Calculated properties

compound; symmetry; system; functional; remark; result
interstitial H near the Al2SiO5/GaN(0001) interface; -; N-face (000-1) GaN/amorphous Al2SiO5 interface 2, 3.3 Å on the a-Al2SiO5 side, bonded to 1 O in charge state +1, to 2 Al in charge state -1; TASK; "one site in one model; includes a wider rearrangement of the stack; not converged with the cell's size; the same calculation in HSE06 missed its lab check"; +1/-1 trap level above the GaN valence band edge 2.34 eV
a Ge dangling bond (backed by two Ge and one O) with Sb in place of the Ge near the interface of GeO2 on Ge(001); -; 0.8 Å into the Ge from interface 1; HSE06 hybrid DFT; "one site in one model; this method missed its lab check"; a_iso (121Sb, atom with the most spin, q = +1) -211.5 MHz
O vacancy with added H and Cl near the interface of SiO2 on Si0.75Ge0.25(001) strained to Si; -; 0.3 Å deep in Si0.75Ge0.25, measured from interface 1; HSE06 hybrid DFT; "one site in one model; shallow levels aren't counted"; stable charge state q for E_F anywhere in the Si0.75Ge0.25 band gap 0.00 e
V_O near an interface of Hf0.5Zr0.5O2/SiO2/Si(001); -; 1.1 Å into the amorphous Hf0.5Zr0.5O2 from interface 2, the first interface of SiO2 with Hf0.5Zr0.5O2, at a site bonded to 1 Hf + 2 Zr, Fermi level at the VBM of Si, against O2 molecules; HSE06 hybrid DFT; "one site in one model; not converged with the cell's size; a lower structure may be missing; not checked against measurements"; formation energy (q = +2) 4.68 eV
α-cristobalite SiO2(101) surface with a single-silanol density of 4.9 nm⁻²; -; "reaction O-Cu(dmap)* + N2H4 → O-Cu(NHNH2)* + Hdmap (co-reactant's ligand exchange; following O-H* + Cu(dmap)2 → O-Cu(dmap)* + Hdmap; the grafted Cu is bonded to one O and one OH of the surface; dmap = 1-dimethylamino-2-propoxo), in-plane supercell area 1.63 nm²"; HSE06-D3(BJ)//r2SCAN+rVV10; "not checked against measurements; the reference surface relaxed to a lower form"; "adsorption energy of the reactant before it reacts (negative values mean binding) -0.91 eV; net reaction energy including product desorption, from separated reactants to separated products 1.08 eV; ΔE_rxn from the separated reactants to the separated products, at the most favourable site found 0.72 eV; reaction energy ΔE, separated reactants → adsorbed products (before desorption) 0.07 eV; desorption energy of the gaseous product 1.00 eV"
alpha-Al2O3; -; Cr substituting for Al (CrAl), charge -1, spin 2, about C1 symmetry, nucleus: O with 3 Al at 1.79 to 1.91 Å and 1 Cr at 2.04 Å, 2.04 Å from the atom with the most spin; DD-PBE0 on HSE06 geometries; -; "a_iso(¹⁷O) -7.84 MHz; anisotropic ¹⁷O hyperfine coupling constant b (A∥ = a + 2b) -0.96 MHz; C_Q(¹⁷O) 2.39 MHz; net unpaired spin inside the atomic Voronoi polyhedron 0.069 electrons"
F-terminated β-Ga2O3(010) (11.6 F/nm²); -; ligand transfer F* + AlCl(CH3)2 → Cl* + AlF(CH3)2, which hands Cl to a top Ga atom (originally bonded to 3 F and 2 O), 1.37 nm² slab cell; r2SCAN+rVV10; "this method missed its lab check on barriers; a higher saddle may lie on the way; a lower path may exist; the surface is metastable, as it has a lower form"; "activation barrier relative to the adsorbed state 0.44 eV; transition-state energy vs. reactants at infinite separation -1.97 eV; reverse barrier from the adsorbed products 0.30 eV"
molybdenum (100) surface, bare before adsorption, with 1.3 × 10¹⁴ Br atoms/cm² adsorbed; -; reaction 1/2 Br2(g) → Br(surface), 0.79 nm² slab cell; RPBE//r2SCAN+rVV10; "r2SCAN+rVV10 missed its lab check; a rebuilt layer, which a real surface needn't reach; r2SCAN+rVV10's magnetism here may be an artefact"; mean ΔE_rxn from zero up to this coverage -2.52 eV
Al(N(CH3)2)3 adsorbed on Al/Sc-terminated Al3Sc(111) precovered with 7.9 Br per nm²; -; slab cell with a surface area of 2.03 nm²; optB88-vdW//rev-vdW-DF2; "the same calculation in rev-vdW-DF2 missed its lab check on clean surfaces; it binds differently on the clean surface"; change in adsorption energy relative to the clean surface (positive = weaker binding) 1.16 eV
wurtzite AlN co-doped with Sr (12.5% of cation sites) and Hf (12.5% of cation sites); -; single-domain, fully relaxed Al36Sr6Hf6N48 supercell, one special quasi-random structure; HSE06 hybrid DFT; the same calculation in r2SCAN+rVV10 missed its lab check; "d33 8.2 pm/V; d31 -3.6 pm/V; d15 -3.9 pm/V; thin-film piezoelectric coefficient d33,f along c, substrate-clamped 5.19 pm/V"
amorphous In-Ga-Zn oxide (In:Ga:Zn = 1:2:1); -; "O atom (neighbours Ga at 1.86 Å (which has 3 O), Ga at 1.99 Å (6 O), In at 2.11 Å (6 O), In at 2.57 Å (5 O); 2.87 Å from the defect) at an O vacancy with one H 2.0 Å away (charge 0; as H on metal; the missing O was bonded to 2 Ga and 1 Zn; the metals nearest to the vacant site are Ga at 1.6 Å, Zn at 2.1 Å, Ga at 2.3 Å, Ga at 3.1 Å and Zn at 3.1 Å)"; r2SCAN meta-GGA; "not checked against measurements; a learned potential made the glass; this form is never the stable one in HSE06"; "isotropic ¹⁷O hyperfine constant a_iso -39.2 MHz; ¹⁷O hyperfine principal value (smallest in magnitude) -27.4 MHz; ¹⁷O hyperfine coupling A_yy (intermediate-magnitude principal value) -27.7 MHz; principal ¹⁷O hyperfine coupling constant of largest magnitude -62.6 MHz"
reaction [WO2(C2HO4)(C2H2O4)(OH)(H2O)] + C2H2O4 ⇌ [WO2(C2HO4)2(C2H2O4)(H2O)] + H2O in aqueous solution; -; ligand, in any protonation state: oxalate; LC-ωPBE-D3(BJ)/SMD//B3LYP-D4 with no outer waters; not checked against measurements, and ωB97M-V/SMD's mean absolute error on binding constants is 9.3 log units; log_10 K (25 °C) -3.6
Si; Fd-3m; Ta on Si's site at the Lomer edge dislocation, Burgers vector 1/2⟨110⟩, line along ⟨110⟩, glide plane (001), core structure: 5/7 ring, one defect per 15.4 Å of line; r2SCAN meta-GGA; "not checked against measurements; the crystal between the cell's cores is strongly sheared"; "core-site defect level (+1/0) above bulk E_v 0.25 eV; +1/0 charge-state transition energy in the bulk crystal, away from the dislocation, referenced to the bulk valence band edge 0.15 eV; 0/-1 charge-state transition energy in the bulk crystal, away from the dislocation, referenced to the bulk valence band edge 0.51 eV"
amorphous GaZnO_x (Ga/Zn = 2/1); -; "H atom (neighbours Ga at 1.56 Å (which has 3 O); nearest O at 2.58 and 2.75 Å) at interstitial H (charge -1; as H on metal; nearest metals Ga at 1.6 Å, Ga at 2.7 Å, Zn at 3.0 Å, Zn at 3.0 Å and Ga at 3.1 Å)"; LAK on r2SCAN geometries; "such values missed their lab check, which had only other elements; a learned potential made the glass; usually not the lowest form at this charge"; "²H quadrupolar coupling constant (C_Q) 0.082 MHz; asymmetry parameter η of the electric field gradient tensor 0.05"
monoclinic (P21/c) Hf0.5Zr0.5O2 with Ba on 3.12% of the cation sites and compensating vacancies on 1.56% of the O sites; -; clamped to the polar phase's (001) plane at +1% biaxial strain, in its own lowest orientation, one quasi-random Zr16Hf15BaO63 cell; r2SCAN+rVV10; not checked against measurements; total energy relative to the ferroelectric orthorhombic (Pca2_1) film -22.9 meV per formula unit
F-modified Al(111) (3.6 F nm⁻² added to the bare surface); -; recoil ejection of AlF from the surface, kick along the outward normal to the group AlF as a whole with ligands that it shared with its neighbours, which has 8 Al-Al and 1 F-Al bonds to the surface and whose Al lies 3.72 Å below the highest atom, 0.83 nm² cell at 0 K; PBEsol on r2SCAN geometries; the same calculation in r2SCAN missed its lab check on differences between elements' cohesive energies; rigid separation energy of neutral AlF from the surface (no atoms relaxed) 3.74 eV
hydroxylated monoclinic HfO2(-111) surface (2.3 terminal OH/nm², 2.3 bridging OH/nm²); -; O atom (bonded to C and Si) of intact adsorbed SiPh(OMe)3, adsorption density 0.76 nm⁻²; r2SCAN ΔSCF on r2SCAN+rVV10 geometries; not checked against measurements; "core-level O 1s binding-energy shift (relative to O bonded to C and Si in gaseous SiPh(OMe)3, 1.42 and 1.63 Å from its heavy neighbours) -1.25 eV; initial-state part of the O 1s shift (relative to O bonded to C and Si in gaseous SiPh(OMe)3, 1.42 and 1.63 Å from its heavy neighbours) -0.20 eV; final-state (screening) part of the O 1s shift (relative to O bonded to C and Si in gaseous SiPh(OMe)3, 1.42 and 1.63 Å from its heavy neighbours) -1.05 eV"
hexagonal La2O3; P-3m1; Sr on La's site next to interstitial H, charge -1, spin 1/2, about Cs symmetry, nucleus: La with 7 O at 2.35 to 2.74 Å, 4.84 Å from the atom with the most spin, mean of 2 alike; HSE06 hybrid DFT; "this charge is never the stable one; the isotropic part lacks core polarization"; "¹³⁹La Fermi contact hyperfine coupling 19.4 MHz; axial component T of the ¹³⁹La A-tensor (A∥ = a_iso + 2T) 3.12 MHz"
NbC; Fm-3m; Cl trapped at a vacancy of Nb, Cl next to 5 Nb and 9 C, host C displaced off the lattice sites; r2SCAN meta-GGA; rough, from a coarse k-mesh; relaxation volume 7.2 Å^3
splitting of surface-bound AlCl3 into adsorbed AlCl2 and one chlorine adatom on the aluminum-terminated (110) face of Al3Ti precovered with 8.6 bromine atoms per square nanometer; -; slab cell with a surface area of 1.4 nm²; RPBE//rev-vdW-DF2; "the layer has a lower arrangement that the search missed; the surface itself rearranges; the layer rearranges into a higher form than its reference, and a lower one may exist; may include a further rebuilding of the surface; only an estimate, as no saddle converged"; energy of the activated complex relative to the reactant in the gas phase 1.42 eV
amorphous InZnO_x (In/Zn = 1/3); -; "Zn atom (neighbours O at 1.99, 2.01 and 2.06 Å; H at 1.56 Å; nearest metal Zn at 2.88 Å; 1.56 Å from the defect) at interstitial H (charge -1; as H on metal; nearest metals Zn at 1.6 Å, Zn at 2.4 Å, Zn at 2.4 Å, Zn at 2.7 Å and Zn at 3.2 Å)"; LAK on r2SCAN geometries; "such values missed their lab check; a learned potential made the glass; usually not the lowest form at this charge; includes a lasting rearrangement of the glass"; "C_Q(⁶⁷Zn) -26.8 MHz; asymmetry parameter η of the electric field gradient tensor 0.73"
NH3* + O* → NH2* + OH* on HfN(100) (Hf/N termination); -; -; RPBE//rev-vdW-DF2; not checked against measurements; energy change of the surface reaction, each species adsorbed on its own -0.45 eV
zinc-blende InP; F-43m; O on P's site next to interstitial H, charge +1, spin 1/2, about C3v symmetry, nucleus: In with 1 O at 2.39 Å, 3 P at 2.52 to 2.55 Å and 1 H at 2.70 Å, 2.7 Å from the atom with the most spin, mean of 3 alike; DD-PBE0 on HSE06 geometries; this charge is never the stable one; net unpaired spin inside the atomic Voronoi polyhedron 0.024 electrons
bilayer of GaSe-type Ga2SSe (S-Ga-Ga-Se from the bottom) on HfS2 in AbC BaaB stacking; -; stacking written from the bottom layer up, anion sites capitalized, lattice mismatch fully accommodated by strain; DFT-LDA; not checked against measurements; calculated energy gap 0.8 eV